Relaxed structures from a DFT study of COOH adsorbed on Ru(0001) precovered with 0.6 cymene per nm²

They can include metastable forms and reference structures, such as a clean host or a free molecule. Learned potentials proposed many of the starting structures, and made any amorphous part.

A slab (C11H15O2Ru100), relaxed in rev-vdW-DF2 with the first 50 atoms held:
128
Lattice="13.5531 0 0 -6.7765 11.7373 0 0 0 25" pbc="T T F"
Ru 0 1.565 6
Ru 2.711 1.565 6
Ru 5.421 1.565 6
Ru 8.132 1.565 6
Ru 10.842 1.565 6
Ru -1.355 3.912 6
Ru 1.355 3.912 6
Ru 4.066 3.912 6
Ru 6.777 3.912 6
Ru 9.487 3.912 6
Ru -2.711 6.26 6
Ru 0 6.26 6
Ru 2.711 6.26 6
Ru 5.421 6.26 6
Ru 8.132 6.26 6
Ru -4.066 8.607 6
Ru -1.355 8.607 6
Ru 1.355 8.607 6
Ru 4.066 8.607 6
Ru 6.776 8.607 6
Ru -5.421 10.955 6
Ru -2.711 10.955 6
Ru 0 10.955 6
Ru 2.711 10.955 6
Ru 5.421 10.955 6
Ru 1.355 0.782 8.138
Ru 4.066 0.782 8.138
Ru 6.777 0.782 8.138
Ru 9.487 0.782 8.138
Ru 12.198 0.782 8.138
Ru 0 3.13 8.138
Ru 2.711 3.13 8.138
Ru 5.421 3.13 8.138
Ru 8.132 3.13 8.138
Ru 10.843 3.13 8.138
Ru -1.355 5.477 8.138
Ru 1.355 5.477 8.138
Ru 4.066 5.477 8.138
Ru 6.777 5.477 8.138
Ru 9.487 5.477 8.138
Ru -2.711 7.825 8.138
Ru 0 7.825 8.138
Ru 2.711 7.825 8.138
Ru 5.421 7.825 8.138
Ru 8.132 7.825 8.138
Ru -4.066 10.172 8.138
Ru -1.355 10.172 8.138
Ru 1.355 10.172 8.138
Ru 4.066 10.172 8.138
Ru 6.777 10.172 8.138
Ru 10.84 1.556 10.245
Ru 6.773 8.61 10.249
Ru -0.009 1.569 10.272
Ru 2.714 1.565 10.275
Ru 5.417 1.567 10.273
Ru 8.137 1.569 10.272
Ru -1.36 3.912 10.268
Ru 1.353 3.916 10.275
Ru 4.065 3.914 10.276
Ru 6.775 3.913 10.285
Ru 9.488 3.911 10.264
Ru -2.706 6.262 10.265
Ru 0.001 6.266 10.281
Ru 2.708 6.26 10.274
Ru 5.423 6.262 10.276
Ru 8.124 6.265 10.281
Ru -4.066 8.613 10.278
Ru -1.355 8.608 10.276
Ru 1.353 8.609 10.277
Ru 4.064 8.605 10.278
Ru -5.418 10.95 10.275
Ru -2.71 10.959 10.284
Ru -0.002 10.954 10.277
Ru 2.705 10.959 10.286
Ru 5.426 10.957 10.282
Ru 1.366 0.819 12.331
Ru 4.062 0.784 12.341
Ru 6.782 0.786 12.338
Ru 9.478 0.811 12.334
Ru 12.204 0.817 12.326
Ru 0.03 3.105 12.329
Ru 2.713 3.127 12.341
Ru 5.425 3.138 12.339
Ru 8.123 3.128 12.341
Ru 4.035 5.45 12.336
Ru 1.381 5.483 12.336
Ru 9.477 5.466 12.312
Ru -2.673 7.835 12.328
Ru 0.008 7.846 12.341
Ru 2.672 7.805 12.329
Ru -1.354 10.169 12.343
Ru 1.335 10.18 12.337
Ru 10.857 3.139 12.419
Ru 6.777 5.428 12.354
Ru -1.35 5.48 12.376
Ru 5.39 7.804 12.364
Ru 8.168 7.809 12.397
Ru -4.018 10.193 12.354
Ru 4.025 10.2 12.364
Ru 6.781 10.212 12.366
H 3.675 10.427 14.201
C 11.226 3.866 14.275
O -1.659 4.93 14.445
C 6.869 7.141 14.416
C 8.084 9.26 14.414
C 5.605 7.846 14.528
C 8.136 7.822 14.544
C 6.836 9.995 14.528
C 5.583 9.284 14.607
H 6.853 6.072 14.69
H -4.555 9.815 14.689
H 4.769 7.28 14.938
H 6.902 11.001 14.941
H 9.338 6.082 15.013
H -3.298 7.612 14.973
H 10.265 2.506 15.123
C 4.326 10.002 15.072
H 2.974 8.272 15.161
H 11.929 0.292 15.281
C 9.287 7.158 15.252
O 10.783 3.288 15.411
C 3.325 9.101 15.798
C 4.608 11.277 15.874
H 2.437 9.687 16.074
H 3.654 11.729 16.182
H 9.175 7.252 16.347
H 3.768 8.683 16.715
H 5.191 11.05 16.78

A slab (C11H15O2Ru100), relaxed in rev-vdW-DF2 with the first 50 atoms held:
128
Lattice="13.5531 0 0 -6.7765 11.7373 0 0 0 25" pbc="T T F"
Ru 0 1.565 6
Ru 2.711 1.565 6
Ru 5.421 1.565 6
Ru 8.132 1.565 6
Ru 10.842 1.565 6
Ru -1.355 3.912 6
Ru 1.355 3.912 6
Ru 4.066 3.912 6
Ru 6.777 3.912 6
Ru 9.487 3.912 6
Ru -2.711 6.26 6
Ru 0 6.26 6
Ru 2.711 6.26 6
Ru 5.421 6.26 6
Ru 8.132 6.26 6
Ru -4.066 8.607 6
Ru -1.355 8.607 6
Ru 1.355 8.607 6
Ru 4.066 8.607 6
Ru 6.776 8.607 6
Ru -5.421 10.955 6
Ru -2.711 10.955 6
Ru 0 10.955 6
Ru 2.711 10.955 6
Ru 5.421 10.955 6
Ru 1.355 0.782 8.138
Ru 4.066 0.782 8.138
Ru 6.777 0.782 8.138
Ru 9.487 0.782 8.138
Ru 12.198 0.782 8.138
Ru 0 3.13 8.138
Ru 2.711 3.13 8.138
Ru 5.421 3.13 8.138
Ru 8.132 3.13 8.138
Ru 10.843 3.13 8.138
Ru -1.355 5.477 8.138
Ru 1.355 5.477 8.138
Ru 4.066 5.477 8.138
Ru 6.777 5.477 8.138
Ru 9.487 5.477 8.138
Ru -2.711 7.825 8.138
Ru 0 7.825 8.138
Ru 2.711 7.825 8.138
Ru 5.421 7.825 8.138
Ru 8.132 7.825 8.138
Ru -4.066 10.172 8.138
Ru -1.355 10.172 8.138
Ru 1.355 10.172 8.138
Ru 4.066 10.172 8.138
Ru 6.777 10.172 8.138
Ru 5.425 1.552 10.249
Ru 6.775 8.611 10.249
Ru -0.01 1.565 10.268
Ru 2.713 1.572 10.28
Ru 8.127 1.569 10.273
Ru 10.844 1.566 10.272
Ru -1.354 3.915 10.273
Ru 1.354 3.915 10.275
Ru 4.068 3.907 10.27
Ru 6.778 3.909 10.271
Ru 9.489 3.915 10.28
Ru -2.708 6.261 10.263
Ru -0.001 6.255 10.277
Ru 2.705 6.27 10.279
Ru 5.418 6.26 10.274
Ru 8.13 6.263 10.282
Ru -4.067 8.61 10.275
Ru -1.358 8.604 10.277
Ru 1.354 8.609 10.275
Ru 4.062 8.608 10.278
Ru -5.423 10.948 10.275
Ru -2.714 10.953 10.285
Ru 0 10.952 10.278
Ru 2.706 10.958 10.284
Ru 5.422 10.96 10.28
Ru 1.36 0.816 12.329
Ru 4.055 0.768 12.334
Ru 6.779 0.786 12.338
Ru 9.469 0.807 12.335
Ru 12.198 0.83 12.332
Ru -0.003 3.126 12.343
Ru 2.678 3.107 12.329
Ru 8.149 3.13 12.342
Ru 10.84 3.129 12.341
Ru 9.522 5.448 12.331
Ru -1.346 5.472 12.342
Ru 1.33 5.486 12.334
Ru 6.82 5.454 12.331
Ru -2.668 7.813 12.331
Ru 0.002 7.829 12.343
Ru 2.663 7.819 12.33
Ru -1.351 10.166 12.341
Ru 1.331 10.176 12.338
Ru 5.404 3.139 12.411
Ru 4.046 5.458 12.362
Ru 5.396 7.818 12.356
Ru 8.173 7.805 12.408
Ru -4.021 10.199 12.354
Ru 4.025 10.199 12.367
Ru 6.78 10.208 12.366
H 3.641 10.391 14.196
C 4.999 3.837 14.272
O 4.371 4.928 14.44
C 6.839 7.143 14.408
C 8.09 9.24 14.423
C 5.585 7.866 14.513
C 6.853 9.996 14.527
C 8.117 7.804 14.556
C 5.589 9.307 14.597
H 6.803 6.078 14.69
H -4.542 9.78 14.702
H 4.743 7.305 14.917
H 6.934 11.001 14.941
H 9.306 6.055 15.028
H 11.956 0.34 15.135
H 5.847 2.409 15.136
H -3.34 7.591 15.063
C 4.344 10.045 15.064
C 9.239 7.125 15.294
H 2.999 8.319 15.298
O 5.378 3.226 15.41
C 4.632 11.367 15.777
C 3.383 9.171 15.88
H 10.46 0.114 16.049
H 2.514 9.771 16.183
H 9.075 7.195 16.386
H 5.214 11.196 16.697
H 3.88 8.789 16.785

A slab (C11H15O2Ru100), relaxed in rev-vdW-DF2 with the first 50 atoms held:
128
Lattice="13.5531 0 0 -6.7765 11.7373 0 0 0 25" pbc="T T F"
Ru 0 1.565 6
Ru 2.711 1.565 6
Ru 5.421 1.565 6
Ru 8.132 1.565 6
Ru 10.842 1.565 6
Ru -1.355 3.912 6
Ru 1.355 3.912 6
Ru 4.066 3.912 6
Ru 6.777 3.912 6
Ru 9.487 3.912 6
Ru -2.711 6.26 6
Ru 0 6.26 6
Ru 2.711 6.26 6
Ru 5.421 6.26 6
Ru 8.132 6.26 6
Ru -4.066 8.607 6
Ru -1.355 8.607 6
Ru 1.355 8.607 6
Ru 4.066 8.607 6
Ru 6.776 8.607 6
Ru -5.421 10.955 6
Ru -2.711 10.955 6
Ru 0 10.955 6
Ru 2.711 10.955 6
Ru 5.421 10.955 6
Ru 1.355 0.782 8.138
Ru 4.066 0.782 8.138
Ru 6.777 0.782 8.138
Ru 9.487 0.782 8.138
Ru 12.198 0.782 8.138
Ru 0 3.13 8.138
Ru 2.711 3.13 8.138
Ru 5.421 3.13 8.138
Ru 8.132 3.13 8.138
Ru 10.843 3.13 8.138
Ru -1.355 5.477 8.138
Ru 1.355 5.477 8.138
Ru 4.066 5.477 8.138
Ru 6.777 5.477 8.138
Ru 9.487 5.477 8.138
Ru -2.711 7.825 8.138
Ru 0 7.825 8.138
Ru 2.711 7.825 8.138
Ru 5.421 7.825 8.138
Ru 8.132 7.825 8.138
Ru -4.066 10.172 8.138
Ru -1.355 10.172 8.138
Ru 1.355 10.172 8.138
Ru 4.066 10.172 8.138
Ru 6.777 10.172 8.138
Ru -2.714 10.953 10.25
Ru -0.006 1.57 10.286
Ru 2.706 1.567 10.279
Ru 5.424 1.565 10.272
Ru 8.139 1.564 10.281
Ru 10.844 1.56 10.258
Ru -1.354 3.919 10.283
Ru 1.357 3.916 10.274
Ru 4.061 3.912 10.269
Ru 6.775 3.923 10.284
Ru 9.478 3.914 10.276
Ru -2.714 6.263 10.286
Ru 0.002 6.256 10.277
Ru 2.711 6.263 10.268
Ru 5.421 6.263 10.277
Ru 8.127 6.265 10.274
Ru -4.062 8.615 10.281
Ru -1.36 8.608 10.277
Ru 1.353 8.607 10.268
Ru 4.067 8.603 10.274
Ru 6.774 8.613 10.268
Ru 2.712 10.939 10.258
Ru -5.426 10.956 10.278
Ru -0.001 10.96 10.278
Ru 5.413 10.956 10.27
Ru 6.775 0.787 12.334
Ru 12.189 0.775 12.335
Ru -0.002 3.148 12.339
Ru 10.88 3.148 12.322
Ru 2.715 3.17 12.331
Ru 5.398 3.177 12.321
Ru -1.355 5.471 12.338
Ru 1.364 5.468 12.338
Ru 4.063 5.481 12.339
Ru 6.768 5.497 12.34
Ru 9.49 5.502 12.336
Ru -2.712 7.78 12.347
Ru 0.036 7.8 12.335
Ru 2.728 7.823 12.334
Ru 5.423 7.83 12.342
Ru 8.109 7.807 12.335
Ru 1.395 10.146 12.329
Ru 4.076 10.175 12.343
Ru 6.734 10.156 12.332
Ru 1.304 0.815 12.355
Ru 4.062 0.811 12.356
Ru 9.484 0.793 12.408
Ru 8.127 3.13 12.377
Ru -1.316 10.133 12.437
Ru -4.092 10.159 12.38
C 9.063 1.468 14.27
H 1.232 1.208 14.432
O 8.381 2.522 14.447
C -1.381 11.682 14.376
C 4.095 0.589 14.5
H -0.054 7.702 14.516
C -2.422 9.47 14.467
C -3.743 10.079 14.544
H 6.262 0.576 14.642
C -1.218 10.253 14.584
C -3.863 11.502 14.592
H -2.37 8.407 14.747
H 0.912 10.105 14.744
H 4.061 1.588 14.944
H -4.554 9.476 14.961
H 9.974 0.067 15.113
C 1.639 0.382 15.088
H -5.932 11.378 15.23
C 0.021 9.765 15.329
O 9.443 0.84 15.404
C 0.103 8.252 15.475
H 1.093 7.949 15.842
H 1.823 0.914 16.039
H -0.66 7.868 16.172
C 0.101 10.423 16.718
H 0.165 11.517 16.653
H 0.993 10.068 17.255
H -0.785 10.159 17.317

A slab (C11H15O2Ru100), relaxed in rev-vdW-DF2 with the first 50 atoms held:
128
Lattice="13.5531 0 0 -6.7765 11.7373 0 0 0 25" pbc="T T F"
Ru 0 1.565 6
Ru 2.711 1.565 6
Ru 5.421 1.565 6
Ru 8.132 1.565 6
Ru 10.842 1.565 6
Ru -1.355 3.912 6
Ru 1.355 3.912 6
Ru 4.066 3.912 6
Ru 6.777 3.912 6
Ru 9.487 3.912 6
Ru -2.711 6.26 6
Ru 0 6.26 6
Ru 2.711 6.26 6
Ru 5.421 6.26 6
Ru 8.132 6.26 6
Ru -4.066 8.607 6
Ru -1.355 8.607 6
Ru 1.355 8.607 6
Ru 4.066 8.607 6
Ru 6.776 8.607 6
Ru -5.421 10.955 6
Ru -2.711 10.955 6
Ru 0 10.955 6
Ru 2.711 10.955 6
Ru 5.421 10.955 6
Ru 1.355 0.782 8.138
Ru 4.066 0.782 8.138
Ru 6.777 0.782 8.138
Ru 9.487 0.782 8.138
Ru 12.198 0.782 8.138
Ru 0 3.13 8.138
Ru 2.711 3.13 8.138
Ru 5.421 3.13 8.138
Ru 8.132 3.13 8.138
Ru 10.843 3.13 8.138
Ru -1.355 5.477 8.138
Ru 1.355 5.477 8.138
Ru 4.066 5.477 8.138
Ru 6.777 5.477 8.138
Ru 9.487 5.477 8.138
Ru -2.711 7.825 8.138
Ru 0 7.825 8.138
Ru 2.711 7.825 8.138
Ru 5.421 7.825 8.138
Ru 8.132 7.825 8.138
Ru -4.066 10.172 8.138
Ru -1.355 10.172 8.138
Ru 1.355 10.172 8.138
Ru 4.066 10.172 8.138
Ru 6.777 10.172 8.138
Ru 1.355 8.612 10.248
Ru -0.005 1.57 10.276
Ru 2.716 1.565 10.276
Ru 5.419 1.566 10.273
Ru 8.133 1.568 10.267
Ru 10.835 1.558 10.251
Ru -1.364 3.905 10.271
Ru 1.355 3.913 10.284
Ru 4.071 3.916 10.278
Ru 6.779 3.915 10.275
Ru 9.485 3.909 10.261
Ru -2.711 6.264 10.268
Ru 0.005 6.268 10.285
Ru 2.708 6.257 10.28
Ru 5.42 6.263 10.264
Ru 8.128 6.261 10.278
Ru -4.066 8.609 10.273
Ru -1.356 8.609 10.276
Ru 4.066 8.609 10.276
Ru 6.773 8.606 10.277
Ru -5.421 10.951 10.274
Ru -2.716 10.96 10.285
Ru 0.001 10.958 10.28
Ru 2.709 10.951 10.277
Ru 5.423 10.954 10.287
Ru 1.359 0.783 12.339
Ru 4.056 0.804 12.338
Ru 6.785 0.829 12.331
Ru 9.494 0.827 12.334
Ru 12.196 0.769 12.335
Ru 0.033 3.11 12.329
Ru 2.72 3.131 12.34
Ru 5.43 3.128 12.342
Ru 8.122 3.125 12.343
Ru 1.382 5.436 12.347
Ru 4.097 5.446 12.333
Ru -1.371 5.462 12.349
Ru 6.777 5.475 12.341
Ru 9.447 5.5 12.322
Ru -2.76 7.822 12.325
Ru 5.463 7.814 12.331
Ru 8.135 7.827 12.342
Ru -4.088 10.168 12.335
Ru 6.775 10.176 12.343
Ru 10.857 3.142 12.424
Ru -0.026 7.817 12.359
Ru 2.753 7.804 12.405
Ru -1.396 10.198 12.367
Ru 1.359 10.21 12.363
Ru 4.108 10.195 12.352
H -1.785 10.399 14.189
C 11.271 3.873 14.276
O -1.642 4.96 14.43
C 1.419 7.113 14.398
C 2.634 9.233 14.425
C 0.153 7.814 14.517
C 1.385 9.967 14.521
C 2.686 7.795 14.55
C 0.13 9.253 14.593
H 1.399 6.042 14.67
H 3.545 9.786 14.708
H -0.682 7.238 14.916
H 1.443 10.971 14.94
H 3.901 6.066 15.027
H 10.426 2.455 15.149
H 4.784 7.615 15.059
H -2.475 8.233 15.131
C -1.128 9.97 15.057
H 6.471 0.259 15.278
C 3.817 7.135 15.291
O 10.907 3.266 15.419
C -2.131 9.061 15.772
C -0.854 11.243 15.865
H -3.022 9.644 16.046
H -1.809 11.7 16.158
H 3.652 7.204 16.383
H -1.69 8.638 16.689
H -0.281 11.009 16.776
